DFT results

Y2Ga2Se (R-3m) (+3% biaxial strain in the (0001) plane) was studied in LAK, where its calculated bandgap equals 0.00 eV. C6H16O4P2 (P-1) (pressure: 4 GPa) was studied in r2SCAN+D3(BJ), where its calculated bandgap equals 3.57 eV. Ga4Al4Sb5As3 (P3m1) (-2.25% biaxial strain in the (11-20) plane, other dimensions held) was studied in PBEsol, where its calculated bandgap equals 0.00 eV. Rh2Pt2Cu3 (C2/m) (same cell size and shape as Co2Pt2Cu3) was studied in HSE06, where its calculated bandgap equals 0.00 eV.